Computed values

With HSE06 on r²SCAN geometries, we obtain for an O atom (bonded to 1 In and 2 Ga; 3.98 Å from the defect) at interstitial H (charge -1; as a hydroxyl; nearest metals Ga at 2.5 Å, Ga at 2.6 Å, Zn at 2.6 Å, In at 2.7 Å and Ga at 2.8 Å) in a-InGaZnO₄ model prepared by cooling at 270 K/ps (remark: such values missed their lab check; a learned potential made the glass; it may ionize in a larger cell; metals trap two of the electrons, and in HSE06 such forms are almost never as stable as charge +1; includes a lasting rearrangement of the glass; the sign means little, as η is near 1) a ¹⁷O quadrupolar coupling constant C_Q of 5.19 MHz.